a perovskite (SrTiO3)_4 cell with Ga occupying 1 and Nb occupying 1 of the Ti positions (lowest-energy config. found, stress = 0, SG P4, pseudocubic a ≤ b ≤ c) was studied in DFT (PBEsol) (remark: the same calculation in r2SCAN+rVV10 missed its lab check; functionals disagree on whether it's polar; the cell is polar, so this may be a frozen ferroelectric's response; omits the quantum motion that keeps real SrTiO3 non-polar), where its a-axis soft-mode frequency equals 47 cm⁻¹, its frequency of the soft mode polarized along b equals 47 cm⁻¹, its soft-mode wavenumber along c equals 109 cm⁻¹, its fraction of the a-axis ionic permittivity due to the soft mode equals 0.12, its fraction of the b-axis ionic permittivity due to the soft mode equals 0.12 and its relative weight of the soft mode in the phonon part of the permittivity (E ∥ c) equals 0.48.
Within DFT-LDA, perovskite BaSnO3 ((001) film at 0% biaxial strain, space group I4/mcm, pseudocubic axes a ≤ b) (remark: the same calculation in r2SCAN+rVV10 missed its lab check; its symmetry isn't settled; r2SCAN+rVV10 missed a lab check of how strain shifts anatase's soft mode) is found to have an a-axis soft-mode frequency of 131 cm⁻¹, a frequency of the soft mode polarized along b of 130 cm⁻¹, a soft-mode wavenumber along c of 130 cm⁻¹, a fraction of the a-axis ionic permittivity due to the soft mode of 0.36, a fraction of the b-axis ionic permittivity due to the soft mode of 0.37 and a relative weight of the soft mode in the phonon part of the permittivity (E ∥ c) of 0.37.
anatase TiO2 with 5 Ti replaced by Zr in a supercell of 8 formula units (one SQS supercell relaxed to zero stress, P2 symmetry, parent anatase axes, a ≤ b) was studied in DFT (PBEsol) (remark: the same calculation in r2SCAN+rVV10 missed its lab check), where its a-axis soft-mode frequency equals 249 cm⁻¹, its frequency of the soft mode polarized along b equals 249 cm⁻¹, its soft-mode wavenumber along c equals 300 cm⁻¹, its fraction of the a-axis ionic permittivity due to the soft mode equals 0.23, its fraction of the b-axis ionic permittivity due to the soft mode equals 0.23 and its relative weight of the soft mode in the phonon part of the permittivity (E ∥ c) equals 0.42.
Within r2SCAN+rVV10, BaTiO3 perovskite with 2 Nb on Ti sites and 1 barium vacancy per 8 f.u. (stress-free monoclinic Cm phase, most stable ordering found, pseudocubic frame with a ≤ b ≤ c) (remark: this method missed its lab check; the cell is polar, so this may be a frozen ferroelectric's response) is found to have an a-axis soft-mode frequency of 210 cm⁻¹, a frequency of the soft mode polarized along b of 210 cm⁻¹, a soft-mode wavenumber along c of 84 cm⁻¹, a fraction of the a-axis ionic permittivity due to the soft mode of 0.15, a fraction of the b-axis ionic permittivity due to the soft mode of 0.15 and a relative weight of the soft mode in the phonon part of the permittivity (E ∥ c) of 0.80.
Ba2ZrO4 (Ruddlesden-Popper) (0% biaxially strained (001) film, I4/mmm structure, axes as in the high-symmetry RP parent cell, a ≤ b) was studied in r2SCAN+rVV10 (remark: this method missed its lab check; functionals give different space groups; r2SCAN+rVV10 missed a lab check of how strain shifts anatase's soft mode), where its a-axis soft-mode frequency equals 107 cm⁻¹, its frequency of the soft mode polarized along b equals 107 cm⁻¹, its soft-mode wavenumber along c equals 160 cm⁻¹, its fraction of the a-axis ionic permittivity due to the soft mode equals 0.68, its fraction of the b-axis ionic permittivity due to the soft mode equals 0.68 and its relative weight of the soft mode in the phonon part of the permittivity (E ∥ c) equals 0.45.
perovskite-type SrTiO3 ((001) film at +1% biaxial strain, space group Ima2, pseudocubic axes a ≤ b) was studied in DFT (PBEsol) (remark: the same calculation in r2SCAN+rVV10 missed its lab check; the cell is polar, so this may be a frozen ferroelectric's response; r2SCAN+rVV10 missed a lab check of how strain shifts anatase's soft mode; omits the quantum motion that keeps real SrTiO3 non-polar), where its a-axis soft-mode frequency equals 32 cm⁻¹, its frequency of the soft mode polarized along b equals 32 cm⁻¹, its soft-mode wavenumber along c equals 46 cm⁻¹, its fraction of the a-axis ionic permittivity due to the soft mode equals 0.42, its fraction of the b-axis ionic permittivity due to the soft mode equals 0.43 and its relative weight of the soft mode in the phonon part of the permittivity (E ∥ c) equals 0.29.
perovskite SrTiO3 with 4 Ba for Sr in 8 formula units (one quasi-random cell, stress-free, space group Cc, pseudocubic axes a ≤ b ≤ c) was studied in r2SCAN+rVV10 (remark: this method missed its lab check; the cell is polar, so this may be a frozen ferroelectric's response; omits the quantum motion that keeps real SrTiO3 non-polar), where its a-axis soft-mode frequency equals 137 cm⁻¹, its frequency of the soft mode polarized along b equals 137 cm⁻¹, its soft-mode wavenumber along c equals 145 cm⁻¹, its fraction of the a-axis ionic permittivity due to the soft mode equals 0.37, its fraction of the b-axis ionic permittivity due to the soft mode equals 0.37 and its relative weight of the soft mode in the phonon part of the permittivity (E ∥ c) equals 0.37.
TiO2 in its rutile form ((110) film at -1% biaxial strain, space group Imma, the ideal rutile cell's axes a ≤ b) was studied in DFT (PBEsol) (remark: the same calculation in r2SCAN+rVV10 missed its lab check; r2SCAN+rVV10 missed a lab check of how strain shifts anatase's soft mode; undoped rutile TiO2 comes out much too soft), where its a-axis soft-mode frequency equals 97 cm⁻¹, its frequency of the soft mode polarized along b equals 97 cm⁻¹, its soft-mode wavenumber along c equals 88 cm⁻¹, its fraction of the a-axis ionic permittivity due to the soft mode equals 0.21, its fraction of the b-axis ionic permittivity due to the soft mode equals 0.21 and its relative weight of the soft mode in the phonon part of the permittivity (E ∥ c) equals 0.40.
CaTiO3 perovskite with 2 Nb on Ti sites and 1 calcium vacancy per 8 f.u. (lowest-energy config. found, stress = 0, SG P1, pseudocubic a ≤ b ≤ c) was studied in DFT (PBEsol) (remark: the same calculation in r2SCAN+rVV10 missed its lab check; the cell is polar, so this may be a frozen ferroelectric's response), where its a-axis soft-mode frequency equals 97 cm⁻¹, its frequency of the soft mode polarized along b equals 117 cm⁻¹, its soft-mode wavenumber along c equals 86 cm⁻¹, its fraction of the a-axis ionic permittivity due to the soft mode equals 0.31, its fraction of the b-axis ionic permittivity due to the soft mode equals 0.36 and its relative weight of the soft mode in the phonon part of the permittivity (E ∥ c) equals 0.11.
TiO2 in its rutile form ((100) film strained 25% of the way to the lattice of SnO2, space group Pnn2, the ideal rutile cell's axes) was studied in DFT (PBEsol) (remark: the same calculation in r2SCAN+rVV10 missed its lab check; functionals disagree on how polar it is; the cell is polar, so this may be a frozen ferroelectric's response; r2SCAN+rVV10 missed a lab check of how strain shifts anatase's soft mode; undoped rutile TiO2 comes out much too soft), where its a-axis soft-mode frequency equals 142 cm⁻¹, its frequency of the soft mode polarized along b equals 129 cm⁻¹, its soft-mode wavenumber along c equals 170 cm⁻¹, its fraction of the a-axis ionic permittivity due to the soft mode equals 0.97, its fraction of the b-axis ionic permittivity due to the soft mode equals 0.98 and its relative weight of the soft mode in the phonon part of the permittivity (E ∥ c) equals 0.98.
Within DFT-LDA, a rutile cell of 8 TiO2 formula units with 2 Ti replaced with Al and 1 O atom removed (most stable structure found, monoclinic Cm, (110) film epitaxially constrained to RuO2, axes referred to ideal rutile with a ≤ b) (remark: the same calculation in r2SCAN+rVV10 missed its lab check; the cell is polar, so this may be a frozen ferroelectric's response; r2SCAN+rVV10 missed a lab check of how strain shifts anatase's soft mode; undoped rutile TiO2 comes out much too soft) is found to have an a-axis soft-mode frequency of 167 cm⁻¹, a frequency of the soft mode polarized along b of 167 cm⁻¹, a soft-mode wavenumber along c of 129 cm⁻¹, a fraction of the a-axis ionic permittivity due to the soft mode of 0.10, a fraction of the b-axis ionic permittivity due to the soft mode of 0.10 and a relative weight of the soft mode in the phonon part of the permittivity (E ∥ c) of 0.32.
Within DFT-LDA, a rock-salt MgO supercell with 2 of its 16 Mg atoms replaced by Be (one quasi-random cell, (111) film clamped to the lattice of TiN, space group P1, pseudocubic axes a ≤ b ≤ c) (remark: the same calculation in r2SCAN+rVV10 missed its lab check; r2SCAN+rVV10 missed a lab check of how strain shifts anatase's soft mode) is found to have an a-axis soft-mode frequency of 449 cm⁻¹, a frequency of the soft mode polarized along b of 449 cm⁻¹, a soft-mode wavenumber along c of 397 cm⁻¹, a fraction of the a-axis ionic permittivity due to the soft mode of 0.13, a fraction of the b-axis ionic permittivity due to the soft mode of 0.14 and a relative weight of the soft mode in the phonon part of the permittivity (E ∥ c) of 0.26.